Computed values

formula	case	method	remark	initial-state contribution to the Ga 1s binding energy shift from the average over Ga atoms in the defect-free film [eV]	initial-state Ga 1s core-level shift (CLS) from the same atom's binding energy in the pristine structure [eV]
amorphous InGaZnO4 cooled from the melt at 270 K/ps	Ga atom (bonded to 4 O; 3.00 Å from the defect) at interstitial H (charge -1; as H on metal; nearest metals Zn at 1.7 Å, In at 1.9 Å, Zn at 2.6 Å, Ga at 2.8 Å and Ga at 3.0 Å)	DFT-r2SCAN	not checked against measurements; a learned potential made the glass; usually not the lowest form at this charge; without the cell's charged background, about 0.2 eV higher per unit of positive charge; with the core hole its sign may differ	0.01	-0.08